Simulation summary

At the r2SCAN+rVV10 level, a surface O atom (bonded to Si, and to Ta of the adsorbate; level with the adsorbate-free surface's top heavy atom) beside the adsorbed product of the step O-Ta(NMe2)4* + H → O-Ta(NMe2)3* + HNMe2 (earlier: Ta(NMe2)5 binds at O-H and loses NMe2 as HNMe2) on OH-terminated α-cristobalite SiO2(101) bearing 4.9 single Si–OH groups per square nanometer (0.61 nm⁻² coverage) (remark: the product may have lower forms) shows a bond length d(O-Si) of 1.60 Å and an oxygen–tantalum bond distance to the adsorbate of 1.93 Å.